Simulation summary

| crystal | case | theory | remark | result |
|---|---|---|---|---|
| HfO<sub>2</sub>(-111) (monoclinic, hydroxylated, 2.3 terminal OH nm⁻² + 2.3 bridging OH nm⁻²) | surface Hf atom (bonded to 6 O, and to N of the adsorbate; 2.0 Å below the adsorbate-free surface's top heavy atom) beside intact adsorbed SiH2(NMe2)2, surface coverage 0.76 nm⁻² | HSE06 ΔSCF on r2SCAN+rVV10 geometries | its lab check passed, but had no case like this; its calibration, in a metal, may not carry over; a bond of the surface opens; less sure for a transition metal in a compound | E<sub>B</sub>(Hf 4f7/2) (adsorbate-free surface E<sub>vac</sub> = 0, calibrated to one experimental line) 21.72 eV |
| non-crystalline In–Ga–Zn oxide with [In]:[Ga]:[Zn] = 3:1:1 | In atom (bonded to 6 O; 3.24 Å from the defect) at interstitial H (charge +1; as a hydroxyl; nearest metals Ga at 2.4 Å, Zn at 2.4 Å, Zn at 2.7 Å, In at 3.0 Å and In at 3.2 Å) | DFT (r2SCAN) | not checked against measurements; a learned potential made the glass; without the cell's charged background, about 0.2 eV higher per unit of positive charge; with the core hole its sign may differ | initial-state ΔBE(In 1s) vs. the In mean in the defect-free film 0.25 eV; change in the atom's initial-state In 1s binding energy on introducing the defect 0.08 eV |
| non-crystalline In–Ga–Zn oxide with [In]:[Ga]:[Zn] = 3:2:1 | Zn atom (neighbours O at 1.92, 1.93, 2.02 and 2.03 Å; nearest metal Zn at 2.74 Å; 2.27 Å from the defect) at interstitial H (charge +1; as a hydroxyl; nearest metals Zn at 2.3 Å, In at 2.4 Å, In at 2.6 Å, In at 2.7 Å and In at 3.5 Å) | r2SCAN ΔSCF | not checked against measurements; a learned potential made the glass; without the cell's charged background, about 0.2 eV higher per unit of positive charge | Zn 2p core-level binding energy shift relative to the Zn average in the defect-free film 0.16 eV |
| gas-phase dissociation PtMe3(NH2)⁻ → PtMe2(NH2)⁻ + CH3 | - | ωB97M-V//ωB97X-D3(BJ) | not checked against measurements | reaction energy for dissociation at 0 K 1.47 eV |